optB86b-vdW on r2SCAN geometries gives substitutional Be in elemental silver (Ag) (No. 225) (remark: not checked against measurements) a dissolution energy of Be, referenced to bulk Be of 0.90 eV.
RPBE on r2SCAN geometries gives a Ge atom occupying a W lattice site (Ge(W)) in WN (Pm-3m, cubic) (chemical potentials bounded by the elemental phases or spontaneous vacancy formation, competing compounds not considered) (remark: not checked against measurements) a defect formation energy of dissolved Ge, W-rich chemical potentials, bulk Ge reference of 3.84 eV and a defect formation energy of dissolved Ge, N-rich chemical potentials, bulk Ge reference of 3.36 eV.
optB86b-vdW on r2SCAN geometries gives a Ti atom occupying a Mo lattice site (Ti(Mo)) in MoP (P-6m2, hexagonal) (remark: not checked against measurements) a solution energy of Ti relative to bulk Ti and bulk Mo of -0.98 eV.
RPBE on rescaled r2SCAN geometries predicts that C trapped at a vacancy of Si in WSi2 (I4/mmm) (C next to 1 Si and 4 W, including the vacancy's formation, C taken from diamond, removed Si referred to the pure element) (remark: not checked against measurements; vacancy energies converge slowly with the cell's size in this crystal) has a solution energy without ZPE correction of 3.53 eV.
PBEsol on r2SCAN geometries gives an additional Ge atom dissolved in a-SiC:H (42% H) (q = +2, EF = Eg/2 above the VBM, average of the lowest-energy sites of all cells) (remark: not checked against measurements; the glass is a bond-switching model; charge or spin leaves the guest in some cells) an E_sol (ref. bulk Ge) of 3.82 eV and an E_sol (ref. free Ge atom) of -0.33 eV.
DFT-r2SCAN gives a Ti atom occupying a Ni lattice site (Ti(Ni)) in Ni3Si (Pm-3m, cubic) (chemical potentials bounded by the elemental phases or spontaneous vacancy formation, competing compounds not considered) (remark: not checked against measurements) a defect formation energy of dissolved Ti, Ni-rich chemical potentials, bulk Ti reference of -0.10 eV and a defect formation energy of dissolved Ti, Si-rich chemical potentials, bulk Ti reference of -0.68 eV.
PBEsol on r2SCAN geometries gives Hf on Ti's site in TiC (Fm-3m) (rich limits set by the pure elements or spontaneous vacancies, ignoring other compounds) (remark: not checked against measurements) a defect formation energy of dissolved Hf, Ti-rich chemical potentials, bulk Hf reference of -0.87 eV and a defect formation energy of dissolved Hf, C-rich chemical potentials, bulk Hf reference of -1.54 eV.
PBEsol on r2SCAN geometries predicts that Cr on Ta's site in TiTaN2 (I41/amd) (an ordered alloy) (remark: not checked against measurements) has a solution energy of Cr relative to bulk Cr and bulk Ta of 1.55 eV.
DFT-r2SCAN gives an added Co atom in a-Hf2Si2O5N2 (q = +2, EF = Eg/2 above the VBM, average of the lowest-energy sites of all cells) (remark: not checked against measurements; a learned potential made the glass) an E_sol (ref. bulk Co) of 1.30 eV and an E_sol (ref. free Co atom) of -3.33 eV.
optB86b-vdW on r2SCAN geometries gives a Bi atom occupying a Si lattice site (Bi(Si)) in TiSi (Pnma, orthorhombic) (remark: not checked against measurements) a solution energy of Bi relative to bulk Bi and bulk Si of 3.25 eV.
PBE0-D3(BJ) on r2SCAN+rVV10 geometries gives one H2O molecule in Si30B8O72 glass (a borosilicate with cation ratio B:Si = 4:15) (guest in the most stable position of one cell, its centre 2.06 Å from the nearest atom of the empty glass, nearest guest–host pair O–B at 1.70 Å) (remark: not checked against measurements; the glass is a bond-switching model) a solution energy (relative to the free gas, negative if bound) of -0.52 eV.
DFT-r2SCAN gives N trapped at a vacancy of C in WC (P-6m2) (N next to 6 W and 2 C, including the vacancy's formation, N taken from NH3 with release of H2, removed C referred to the pure element) (remark: not checked against measurements) a solution energy without ZPE correction of -0.17 eV and a ZPE-corrected solution energy of -0.58 eV.